compound	system	theory	remark	result
HCOOH(ad) → COOH(ad) + H(ad) on Cp/Mo(110) (Cp precoverage 2.3 × 10¹⁴ cm⁻²)	in-plane cell area 1.75 nm²	RPBE//rev-vdW-DF2	the clean surface's cell may differ in width	transition-state energy relative to that on the clean surface, both referenced to the gas phase 0.24 eV
β-Si3N4(0001) with 6.0 NH2 and 6.0 NH per nm²	band of the rock of NH2 bonded to Si (the higher in wavenumber of 2 such; 4 modes per cell) at the reacting site after the step N-H* + MoF6 → N-MoF5* + HF, 1.5 nm² cell	rev-vdW-DF2	such values missed their lab check in r2SCAN+rVV10; the product may have lower forms	intensity-weighted ⟨ν̃_harm⟩ 868 cm⁻¹
otherwise H-covered Si(110)	band of the umbrella of SiH3 bonded to Si (one mode per cell) at the reacting site before the step Si2H5* → SiH* + SiH4(g) (at two bonded surface atoms (Si-Si2H5 and Si-H)), 1.3 nm² cell	rev-vdW-DF2	not checked against measurements	out-of-plane IR intensity per cell 54 km/mol
pseudomorphic Ru on V(110)	3 monolayers	r2SCAN+rVV10	the slab's magnetism may be an artefact	Φ 5.11 eV; minimum interatomic distance between the first monolayer and substrate V 2.53 Å; first-layer Bader charge per atom -0.42 e; abs(μ_spin) per atom (Hirshfeld, top layer) 0.00 μ_B; surface-layer d-band centre with respect to the Fermi level -1.72 eV